Simulation summary

Crystal & Symmetry & Method & Atomic volume [A^3/atom] \\
\hline
Tl$_2$ZrCl$_4$IBr & Cm & PBEsol & 30.6 \\
Zr$_3$Pd$_2$PtZn$_3$In$_3$ & Imm2 & r2SCAN & 17.8 \\